orthorhombic BaB₂S₆ (Cmce, no. 64)
functional: r2SCAN with spin–orbit coupling
valence-band spin splitting Δ_v: 0.00 meV
spin-splitting coefficient α_VB: 0.00 eV Å
conduction-band spin splitting: 0.00 meV
spin-splitting strength α in the conduction band: 0.00 eV Å

monoclinic CsInTe₂ (C2/c, no. 15)
functional: r2SCAN with spin–orbit coupling
valence-band spin splitting Δ_v: 0.00 meV
spin-splitting coefficient α_VB: 0.00 eV Å
conduction-band spin splitting: 0.00 meV
spin-splitting strength α in the conduction band: 0.00 eV Å

tetragonal Ba₂Sr₂BiSbO (I4mm, no. 107)
functional: r2SCAN with spin–orbit coupling
valence-band spin splitting Δ_v: 0.00 meV
conduction-band spin splitting: 0.00 meV

monoclinic CaP₂N₄ (Cc, no. 9)
functional: r2SCAN with spin–orbit coupling
valence-band spin splitting Δ_v: 0.00 meV
conduction-band spin splitting: 0.00 meV

orthorhombic SrCaMgAs₂ (Cmc2₁, no. 36)
functional: r2SCAN with spin–orbit coupling
valence-band spin splitting Δ_v: 21 meV
spin-splitting coefficient α_VB: 0.29 eV Å
conduction-band spin splitting: 0.00 meV

monoclinic SrHI₂ (C2/m, no. 12)
functional: r2SCAN with spin–orbit coupling
valence-band spin splitting Δ_v: 0.00 meV
spin-splitting coefficient α_VB: 0.00 eV Å
conduction-band spin splitting: 0.00 meV
spin-splitting strength α in the conduction band: 0.00 eV Å

BaSr2ZrO5 (Immm)
functional: r2SCAN with spin–orbit coupling
valence-band spin splitting Δ_v: 0.00 meV
spin-splitting coefficient α_VB: 0.00 eV Å
conduction-band spin splitting: 0.00 meV
spin-splitting strength α in the conduction band: 0.00 eV Å

monoclinic Hg₃Te₂IBr (C2/m, no. 12)
functional: r2SCAN with spin–orbit coupling
valence-band spin splitting Δ_v: 0.00 meV
spin-splitting coefficient α_VB: 0.00 eV Å
conduction-band spin splitting: 0.00 meV
spin-splitting strength α in the conduction band: 0.00 eV Å

monoclinic Tl₅BrF₄ (C2/m, no. 12)
functional: r2SCAN with spin–orbit coupling
valence-band spin splitting Δ_v: 0.00 meV
spin-splitting coefficient α_VB: 0.00 eV Å
conduction-band spin splitting: 0.00 meV
spin-splitting strength α in the conduction band: 0.00 eV Å

monoclinic CsZnGaBr₄ (P2₁/m, no. 11)
functional: r2SCAN with spin–orbit coupling
valence-band spin splitting Δ_v: 0.00 meV
spin-splitting coefficient α_VB: 0.00 eV Å
conduction-band spin splitting: 0.00 meV
spin-splitting strength α in the conduction band: 0.00 eV Å

rhombohedral Tl₂InSbBr₆ (R3, no. 146)
functional: r2SCAN with spin–orbit coupling
valence-band spin splitting Δ_v: 20 meV
spin-splitting coefficient α_VB: 0.32 eV Å
conduction-band spin splitting: 260 meV
spin-splitting strength α in the conduction band: 1.2 eV Å

triclinic ordered Ba₂Sr₀.₂₅Ca₀.₇₅WO₆ (P1̄, no. 2)
functional: r2SCAN with spin–orbit coupling
valence-band spin splitting Δ_v: 0.00 meV
spin-splitting coefficient α_VB: 0.00 eV Å
conduction-band spin splitting: 0.00 meV
spin-splitting strength α in the conduction band: 0.00 eV Å

monoclinic Ba₂ScAlO₅ (Cm, no. 8)
functional: r2SCAN with spin–orbit coupling
valence-band spin splitting Δ_v: 0.00 meV
conduction-band spin splitting: 0.00 meV

tetragonal NaInGeTe₄ (I4̄, no. 82)
functional: r2SCAN with spin–orbit coupling
valence-band spin splitting Δ_v: 120 meV
spin-splitting coefficient α_VB: 0.50 eV Å
conduction-band spin splitting: 0.00 meV
spin-splitting strength α in the conduction band: 0.14 eV Å

GaSiAsSe (P3m1)
functional: r2SCAN with spin–orbit coupling
valence-band spin splitting Δ_v: 0.00 meV
spin-splitting coefficient α_VB: 0.08 eV Å
conduction-band spin splitting: 0.00 meV
spin-splitting strength α in the conduction band: 0.17 eV Å

cubic Ba₂BiPaO₆ (Fm3̄m, no. 225)
functional: r2SCAN with spin–orbit coupling
valence-band spin splitting Δ_v: 0.00 meV
spin-splitting coefficient α_VB: 0.00 eV Å
conduction-band spin splitting: 0.00 meV
spin-splitting strength α in the conduction band: 0.00 eV Å

orthorhombic RaPbSi₂O₆ (Cmcm, no. 63)
functional: r2SCAN with spin–orbit coupling
valence-band spin splitting Δ_v: 0.00 meV
spin-splitting coefficient α_VB: 0.00 eV Å
conduction-band spin splitting: 0.00 meV
spin-splitting strength α in the conduction band: 0.00 eV Å

triclinic C₇H₇ClO₄ (P1̄, no. 2)
functional: r2SCAN with spin–orbit coupling
valence-band spin splitting Δ_v: 0.00 meV
spin-splitting coefficient α_VB: 0.00 eV Å
conduction-band spin splitting: 0.00 meV
spin-splitting strength α in the conduction band: 0.00 eV Å

orthorhombic Sr₄Ta₂O₉ (Pbcn, no. 60)
functional: r2SCAN with spin–orbit coupling
valence-band spin splitting Δ_v: 0.00 meV
spin-splitting coefficient α_VB: 0.00 eV Å
conduction-band spin splitting: 0.00 meV
spin-splitting strength α in the conduction band: 0.00 eV Å

orthorhombic GaTeI (Pmn2₁, no. 31)
functional: r2SCAN with spin–orbit coupling
valence-band spin splitting Δ_v: 17 meV
spin-splitting coefficient α_VB: 0.55 eV Å
conduction-band spin splitting: 22 meV

Fr2NbSCl5 (I4mm)
functional: r2SCAN with spin–orbit coupling
valence-band spin splitting Δ_v: 0.00 meV
conduction-band spin splitting: 0.00 meV

monoclinic C₁₄H₁₇ClO₃S (P2₁, no. 4)
functional: r2SCAN with spin–orbit coupling
valence-band spin splitting Δ_v: 0.00 meV
conduction-band spin splitting: 0.00 meV

monoclinic BaSr₂Al₂P₄ (C2/m, no. 12)
functional: r2SCAN with spin–orbit coupling
valence-band spin splitting Δ_v: 0.00 meV
spin-splitting coefficient α_VB: 0.00 eV Å
conduction-band spin splitting: 0.00 meV
spin-splitting strength α in the conduction band: 0.00 eV Å

Cs4Mg3H10 (Cmce)
functional: r2SCAN with spin–orbit coupling
valence-band spin splitting Δ_v: 0.00 meV
spin-splitting coefficient α_VB: 0.00 eV Å
conduction-band spin splitting: 0.00 meV
spin-splitting strength α in the conduction band: 0.00 eV Å